Calculated properties

Cd1 Mg1 O6 Te1 Zn1 in R3, No. 146 / SevenNet-l3i5 (machine-learned potential) (remark: without LO-TO splitting) / highest optical phonon frequency at Γ 664 1/cm
Cd1 Pb2 S3 in Immm, No. 71 / PBEsol (remark: without LO-TO splitting) / highest optical phonon frequency at Γ 235 1/cm
spinel CdIn₂O₄ in Fd-3m, No. 227 / MACE-MPA-0 (machine-learned potential) (remark: without LO-TO splitting) / highest optical phonon frequency at Γ 571 1/cm
Al2 B1 in P-3m1, No. 164 / r2SCAN+D3(BJ) (remark: without LO-TO splitting) / highest optical phonon frequency at Γ 624 1/cm
SrZnP in C2/m / PBEsol (remark: without LO-TO splitting) / highest optical phonon frequency at Γ 261 1/cm
TiNb2Co in Imm2 / r²SCAN (remark: without LO-TO splitting) / highest optical phonon frequency at Γ 275 1/cm
MgScPtZn in F-43m / PBEsol (remark: without LO-TO splitting) / highest optical phonon frequency at Γ 274 1/cm
TiRu2Ge in Fm-3m, +5.4% shear strain between [110] and [001] / r²SCAN (remark: without LO-TO splitting) / highest optical phonon frequency at Γ 265 1/cm
C1 La1 Si2 Ti2 in P4/mmm, No. 123 / PBEsol (remark: without LO-TO splitting) / highest optical phonon frequency at Γ 609 1/cm
Pb2CdS2Se in P-3m1 / r²SCAN (remark: without LO-TO splitting) / highest optical phonon frequency at Γ 245 1/cm
Cr4 Ga1 Pt1 S8 in F-43m, No. 216 / r²SCAN (remark: without LO-TO splitting) / highest optical phonon frequency at Γ 407 1/cm
As1 Mg1 P1 Si1 in I2₁2₁2₁, No. 24 / MACE-MPA-0+D3(BJ) (machine-learned potential) (remark: without LO-TO splitting) / highest optical phonon frequency at Γ 456 1/cm
LiSrSb in P-6m2 / SevenNet-l3i5 (machine-learned potential) (remark: without LO-TO splitting) / highest optical phonon frequency at Γ 329 1/cm
Ac1 Ag1 H1 P1 in P4/nmm, No. 129, under +2.4% shear between [100] and [001] / r²SCAN (remark: without LO-TO splitting) / highest optical phonon frequency at Γ 921 1/cm
Ge2 Ni2 Pd1 Ti1 in P4mm, No. 99 / r²SCAN (remark: without LO-TO splitting) / highest optical phonon frequency at Γ 288 1/cm
ordered GaMo₀.₅W₀.₅O₄F in P-4m2, No. 115 / PET-OMat-S+D3(BJ) (machine-learned potential) (remark: without LO-TO splitting) / highest optical phonon frequency at Γ 963 1/cm